DFT results

At the DFT (r2SCAN) level, cubic intermetallic YPd4Au [No. 216] shows a bare intraband plasma frequency ħω_p of 4.70 eV, a lowest-energy plasmon of 9.30 eV, a plasmonic figure of merit −ε′/ε″ at 633 nm of 0.18, a solar absorptivity of the opaque material of 38 %, a luminous transmittance of a 10 nm thick film of 22 % and an average interband ε₂ between 800 and 2500 nm of 36.
According to r²SCAN+rVV10, monoclinic Zr2Te3 (zirconium telluride) [No. 12] has a bare intraband plasma frequency ħω_p of 1.49 eV, a minimum unscreened plasma energy over polarizations of 1.09 eV, a lowest-energy plasmon of 17.87 eV, a solar absorptivity of the opaque material of 57 %, a luminous transmittance of a 10 nm thick film of 40 % and a hyperbolic bandwidth of 0.00 eV.